Computed values

When the splitting of surface-bound SiI4 into surface-bound SiI3 and one iodine adatom on the molybdenum/silicon-terminated (110) face of tetragonal MoSi2 is calculated with rev-vdW-DF2 (remark: this method missed its lab check; the barrier may be too low, as DFT didn't follow the whole path), the reaction barrier measured from the adsorbed reactant is 0.30 eV and the E_TS relative to the gas-phase reactant is -2.93 eV.

When the dissociation of adsorbed HCOOH into adsorbed CHOH and O on I-precovered Mo(110) (5.3 I atoms per nm²) (1.12 nm² cell) is calculated with optB88-vdW//rev-vdW-DF2 (remark: the same calculation in rev-vdW-DF2 missed its lab check on clean surfaces' barriers), the reaction barrier measured from the adsorbed reactant is 0.15 eV, the reverse activation energy relative to the separately adsorbed products is 1.11 eV and the E_TS(covered) − E_TS(clean), both relative to the gas phase is 0.70 eV.

We ran rev-vdW-DF2 on the reaction SiHN(C(CH3)(NCH(CH3)2))(CH(CH3)2)* → SiN(C(CH3)(NCH(CH3)2))(CH(CH3)2)* + H* on Ni/Si-terminated NiSi(010) (axes b < a < c) (remark: this method missed its lab check) and found that its reaction barrier measured from the adsorbed reactant is 0.62 eV.

When the surface reaction CHNH* → HCN* + H* over θ-CuAl2(101) (Al/Cu termination) is calculated with rev-vdW-DF2 (remark: this method missed its lab check), the reaction barrier measured from the adsorbed reactant is 1.32 eV.

We ran rev-vdW-DF2 on the bond-breaking step CH3CH2OH* → CH3CH2O* + hydrogen adatom on iridium (111) with a preadsorbed CO density of 7.8 nm⁻² (1.03 nm² cell) (remark: this method missed its lab check on clean surfaces' barriers; the layer rearranges into a higher form than its reference, and a lower one may exist) and found that its reaction barrier measured from the adsorbed reactant is 0.74 eV, its reverse activation energy relative to the separately adsorbed products is 0.56 eV and its E_TS(covered) − E_TS(clean), both relative to the gas phase is 0.27 eV.

When the reaction SiH4* → SiH3* + H* on Si-terminated NbSi2(10-12) precovered with 16.3 F per nm² (1.53 nm² cell) is calculated with r2SCAN+rVV10//rev-vdW-DF2 (remark: the same calculation in rev-vdW-DF2 missed its lab check on clean surfaces' barriers; the surface itself rearranges; it may split as it lands; the layer has a lower arrangement that the search missed; the layer rearranges into a higher form than its reference, and a lower one may exist; may include a further rebuilding of the surface), the reaction barrier measured from the adsorbed reactant is 1.58 eV.

We ran optB88-vdW//rev-vdW-DF2 on the surface reaction (CH3)3CNH2(ads) → CH3C(CH2)(CH3)NH2(ads) + H(ads) on Cp-covered Ru(0001) (1.9 Cp nm⁻²) (1.59 nm² cell) (remark: the same calculation in rev-vdW-DF2 missed its lab check on clean surfaces' barriers) and found that its reaction barrier measured from the adsorbed reactant is 0.78 eV.

When the reaction COH* → OH* + C* on Al-terminated Ni2Al3(10-11) is calculated with RPBE//rev-vdW-DF2, the reaction barrier measured from the adsorbed reactant is 0.24 eV.

We ran r2SCAN+rVV10//rev-vdW-DF2 on HCO* → CO* + H* on Si/Ti-terminated Ti5Si3(0001) (remark: the same calculation in rev-vdW-DF2 missed its lab check; run without spin, with rev-vdW-DF2's change with spin added; the program warned about an electronic state) and found that its reaction barrier measured from the adsorbed reactant is 1.14 eV.

We ran r2SCAN+rVV10//rev-vdW-DF2 on the reaction cyclo[C(CH2CH3)(SiI2)CHCHCHCH]* → (EtCp)* + SiI2* on Co/Si-terminated CoSi2(110) (remark: the same calculation in rev-vdW-DF2 missed its lab check) and found that its reaction barrier measured from the adsorbed reactant is 1.08 eV.

We ran RPBE//rev-vdW-DF2 on the reaction TiCpCl3* → Ti(cyclo[CCHCHCHCH])Cl3* + H* on Si-terminated C54-TiSi2(111) precovered with 5.1 I per nm² (1.36 nm² cell) (remark: the barrier may be too high, as the path starts above the reactants' lowest state; the surface itself rearranges; the layer rearranges into a higher form than its reference, and a lower one may exist; the reactant is unbound in this method, so this means little) and found that its reaction barrier measured from the adsorbed reactant is 2.66 eV.

When the reaction AlH2(Me-amd)* → AlH2* + Me-amd* on Al/Cu-terminated η2-CuAl(001) (axes b < c < a) (Me-amd: N,N'-dimethylacetamidinate) is calculated with optB88-vdW//rev-vdW-DF2 (remark: the same calculation in rev-vdW-DF2 missed its lab check), the reaction barrier measured from the adsorbed reactant is 0.44 eV and the E_TS relative to the gas-phase reactant is -2.06 eV.

When the reaction Rh(cod)(Cp)* → Rh(Cp)* + cod* on Rh(111) precovered with 5.1 H per nm² (1.57 nm² cell, cod: 1,5-cyclooctadiene) is calculated with RPBE//rev-vdW-DF2 (remark: DFT didn't follow the whole path; the reactant is unbound in this method, so this means little), the reaction barrier measured from the adsorbed reactant is 1.97 eV.

We ran rev-vdW-DF2 on the reaction Ni(CH2CHCH2)2* → Ni(CH2CHCH2)* + CH2CHCH2* on Ni-terminated δ-Ni2Si(100) (axes b < a < c) precovered with 2.9 N(CH3)2 per nm² (1.05 nm² cell) (remark: this method missed its lab check on clean surfaces' barriers; the layer rearranges into a higher form than its reference, and a lower one may exist; an adsorbed state may be short-lived; DFT didn't follow the whole path) and found that its reaction barrier measured from the adsorbed reactant is 0.32 eV.

When the dissociation of BH2N(C(CH3)(NCH3))(CH3)* into BHN(C(CH3)(NCH3))(CH3)* and H* on Cu(111) is calculated with r2SCAN+rVV10//rev-vdW-DF2 (remark: the same calculation in rev-vdW-DF2 missed its lab check; a lower, chelated state may have been missed), the reaction barrier measured from the adsorbed reactant is 0.71 eV.

We ran r2SCAN+rVV10//rev-vdW-DF2 on the reaction CoH(PF3)4* → Co(PF3)4* + H* on Co/Si-terminated CoSi(100) precovered with 20.5 Co per nm² (1.56 nm² cell) (remark: the same calculation in rev-vdW-DF2 missed its lab check on clean surfaces' barriers; the energy of spin polarization is rev-vdW-DF2's; it may split as it lands; the slab's lower magnetic state isn't used) and found that its reaction barrier measured from the adsorbed reactant is 0.28 eV.

When the reaction AlH(CH3)2* → Al(CH3)2* + H* on Al-terminated RuAl(100) precovered with 2.5 Me-amd per nm² (1.61 nm² cell, Me-amd: N,N'-dimethylacetamidinate) is calculated with r2SCAN+rVV10//rev-vdW-DF2 (remark: the same calculation in rev-vdW-DF2 missed its lab check on clean surfaces' barriers), the reaction barrier measured from the adsorbed reactant is 1.15 eV, the reverse activation energy relative to the separately adsorbed products is 0.49 eV and the E_TS relative to the gas-phase reactant is -0.86 eV.

When H transfer to the surface (SiH3CH3* → SiH2CH3* + H*) on the Si-terminated (112) slab of tetragonal WSi2 with a preadsorbed Cl layer of 8.0 atoms nm⁻² (1.24 nm² cell) is calculated with r2SCAN+rVV10//rev-vdW-DF2 (remark: the same calculation in rev-vdW-DF2 missed its lab check on clean surfaces' barriers; the surface itself rearranges; the layer rearranges into a lower form than its reference; the layer has a lower arrangement that the search missed; counts from the reactant's rearranged layer; the top may be too high, as its layer is in a higher form than the reactant's; may include a further rebuilding of the surface), the reaction barrier measured from the adsorbed reactant is 1.81 eV.

When dissociation of adsorbed Pt(cyclo[CCHCHCHCH]) into Pt* and cyclo[CCHCHCHCH]* on Pt(111) is calculated with rev-vdW-DF2 (remark: this method missed its lab check; an adsorbate's ring lies on the surface, and has nearly left its metal; the saddle has no imaginary mode on a rigid slab), the reaction barrier measured from the adsorbed reactant is 0.96 eV.

We ran RPBE//rev-vdW-DF2 on the reaction Ta(NH3)(Cp)* → Ta(NH2)(Cp)* + H* on N-terminated ε-TaN(10-11) (remark: the barrier may be far too high, as the path may not begin at the reactant's lowest pose) and found that its reaction barrier measured from the adsorbed reactant is 0.39 eV.

We ran rev-vdW-DF2 on dissociation of adsorbed Al(CH3)Cl2 into Al(CH3)Cl* and Cl* on Al-terminated ZrAl3(110) (D0₂₃ structure) (remark: this method missed its lab check) and found that its reaction barrier measured from the adsorbed reactant is 0.13 eV and its E_TS relative to the gas-phase reactant is -1.80 eV.

We ran r2SCAN+rVV10//rev-vdW-DF2 on the dissociation of adsorbed AlI3 into adsorbed AlI2 and I on CH2CHCH2-precovered Al/Ir-terminated IrAl(110) (2.9 CH2CHCH2/nm²) (1.02 nm² cell) (remark: the same calculation in rev-vdW-DF2 missed its lab check on clean surfaces' barriers; the saddle has no imaginary mode on a rigid slab) and found that its reaction barrier measured from the adsorbed reactant is 0.25 eV, its E_TS relative to the gas-phase reactant is -2.70 eV and its E_TS(covered) − E_TS(clean), both relative to the gas phase is 0.90 eV.

We ran optB88-vdW//rev-vdW-DF2 on the elementary step CH3CH(CH3)NH* + * → CH3CH(CH3)N* + H* on NiAl(100) with Al termination (remark: the same calculation in rev-vdW-DF2 missed its lab check) and found that its reaction barrier measured from the adsorbed reactant is 1.17 eV.